Computed values

compound, space group, case, functional, remark, result
(001)-oriented CoPTi surface, "Pnma, No. 62", 6.8 Å film, PBEsol, -, WF 3.9 eV
S3Se5Sn3V, "Pm, No. 6", -, HSEsol, -, largest single-site spin moment (m_max) 1.205 Bohr magnetons
Ag4CaP2, "P42/mnm, No. 136", -, PBEsol, -, E_form -0.3 eV per atom
AuBiMgTe3, "P21/m, No. 11", "Cd-on-Mg substitution (CdMg), 1 in 4", HSE06, -, N(E) within ~0.4 eV of EF 0.198 states/eV per atom
Pd3V13, "Amm2, No. 38", -, GAM, -, N(E) within ~0.4 eV of EF 1.098 states/eV per atom
TiV, P4/nmm, "Nb substituting for Ti, 1 in 16", r²SCAN, -, lattice constant a 3.068 Å; lattice parameter c 6.487 Å; relative variation of the volume per atom 0.091 %
(10-10)-oriented In3PtSn2Y3 surface, "P-62m, No. 189", 6.5 Å film, r2SCAN+D3(BJ)-ATM, -, surface energy per unit area 0.9 J/m^2
BaMg5Ga2, Immm, "(100) surface, 11.2 Å film", HSE12, doubtful: it includes the strain energy of another functional's geometry, surface energy per unit area 0.8 J/m^2
B4CO4, "I-4, No. 82", -, PBEsol, -, hole effective mass mh* harmonically averaged over directions 1.737 m_0; Voigt–Reuss–Hill shear modulus 222.0 GPa; Hill-averaged Young's modulus 517.6 GPa; C11 493.2 GPa; C12 159.1 GPa
AgCs2CuNa4O4, "Cmmm, No. 65", -, MS1, doubtful, hole effective mass mh* harmonically averaged over directions 3.036 m_0
Ba3MnSn2O9, P-3m1, "Pb substituting for Sn, 1 in 4", WC, -, calculated widest band gap in the vicinity of the Fermi level 0.417 eV; calculated ε(lowest unoccupied) − ε(highest occupied) 0.417 eV
CsCl-type RhIn, Pm-3m, "Mg substituting for In, 1 in 16", r²SCAN, -, lattice constant a 3.197 Å; mean dopant-site bond length (CN = 8) 2.782 Å; relative variation of the volume per atom -0.633 %